First-principles data

Within r2SCAN, VW4N5 in I4/m, tetragonal is found to have a magnetization M of 0.24 μ_B/atom. NiCoFe2 in Cm, monoclinic (at 5 GPa) was studied in PBEsol, where its magnetization M equals 1.83 μ_B/atom. Within LDA, LiSr2CoN2 in P42/mnm (spins alternating (001) planes) is found to have a magnetization M of 0.00 μ_B/atom. Within revTPSS, SbFeO3 in R3c, rhombohedral (biaxially strained by +1% in the (0001) plane, cell otherwise fixed) is found to have a magnetization M of 0.00 μ_B/atom.